Simulation summary

interstitial O near the interface of SiO2 on the polar faces of 4H-SiC, 5.0 Å into the amorphous SiO2 from interface 2, the C face, (000-1), of 4H-SiC against SiO2, bonded to 2 Si at charge 0, bonded to 2 Si at charge -2 by HSE06 hybrid DFT (remark: one site in one model; its depth differs with its charge) -> net spin polarization N↑ − N↓ in charge state -1 1 μB, minimum bond length at the O atom (O–Si bond), charge state -1 1.584 Å, IAO charge of the O atom, charge state -1 -0.89 e, Hirshfeld spin population of the most spin-polarized atom, O, charge state -1 0.82 μB